First-principles data

Task: estimate the r2SCAN+rVV10+SOC result for SrRuSn3 [#107] (remark: doubtful: a reported test of magnetic order or of stability may not show what is said of it).
Answer: DOS within ~0.4 eV of E_F 0.603 states/eV per atom